BEEF-vdW gives CaGaRhY (010) (space group Amm2) (8.1 Å thin film) a work function of 3.19 eV.